Simulation summary

Q: What does r2SCAN meta-GGA give for SrMoCoP2 [I-4m2]?
A: The quadrupole coupling size (Mo) is 2.47 MHz, the highest NQR line (Mo) is 0.740 MHz, the field gradient Vzz (Co) is 4.52 ×10²¹ V/m², the field gradient's asymmetry (Co) is 0.05, the quadrupole coupling size (Co) is 45.9 MHz and the highest NQR line (Co) is 9.84 MHz.

Task: estimate the r2SCAN meta-GGA result for SrCu2TiS4 [I222].
Answer: quadrupole coupling size (Cu) 42.4 MHz, highest NQR line (Cu) 21.2 MHz, field gradient Vzz (Ti) 1.57 ×10²¹ V/m², field gradient's asymmetry (Ti) 0.12, quadrupole coupling size (Ti) 9.39 MHz and highest NQR line (Ti) 2.01 MHz

Task: estimate the r2SCAN meta-GGA result for Ti2MnRh9 [P4/mmm].
Answer: quadrupole coupling size (Mn) 6.02 MHz and highest NQR line (Mn) 1.65 MHz

Task: estimate the r2SCAN meta-GGA result for Li3GdSb2 [P-3m1].
Answer: quadrupole coupling size (Sb) 13.4 MHz and highest NQR line (Sb) 4.03 MHz

Task: estimate the r2SCAN meta-GGA result for Mg2PdGa3 [P63/mmc].
Answer: quadrupole coupling size (Pd) 35.6 MHz, highest NQR line (Pd) 10.7 MHz, field gradient Vzz (Ga) -3.71 ×10²¹ V/m², field gradient's asymmetry (Ga) 0.37, quadrupole coupling size (Ga) 15.3 MHz and highest NQR line (Ga) 7.84 MHz

Q: What does r2SCAN meta-GGA give for Y3AgAl3Si2 [P-62m]?
A: The quadrupole coupling size (Al) is 2.67 MHz, the highest NQR line (Al) is 0.734 MHz, the field gradient Vzz (Si) is -3.58 ×10²¹ V/m² and the field gradient's asymmetry (Si) is 0.00.

Task: estimate the r2SCAN meta-GGA result for La2MgZn4Ga3 [P-4m2].
Answer: quadrupole coupling size (Mg) 5.61 MHz and highest NQR line (Mg) 1.68 MHz

Q: What does r2SCAN meta-GGA give for Zr4TaC4 [I4/m]?
A: The quadrupole coupling size (Ta) is 4105 MHz, the highest NQR line (Ta) is 880 MHz, the field gradient Vzz (C) is -1.00 ×10²¹ V/m² and the field gradient's asymmetry (C) is 0.41.

Q: What does r²SCAN+U give for Li4MnGeO6 [C2]?
A: The quadrupole coupling size (Ge) is 4.50 MHz and the highest NQR line (Ge) is 0.739 MHz.

Task: estimate the r2SCAN meta-GGA result for ThCuPO [P4/nmm].
Answer: quadrupole coupling size (O) 0.583 MHz and highest NQR line (O) 0.175 MHz

Task: estimate the r²SCAN+rVV10 result for Fr2GeOS2 [C2/m].
Answer: quadrupole coupling size (O) 5.77 MHz and highest NQR line (O) 1.55 MHz

Task: estimate the r²SCAN+U result for NaCu2CoF6 [P1].
Answer: quadrupole coupling size (Co) 90.2 MHz and highest NQR line (Co) 19.2 MHz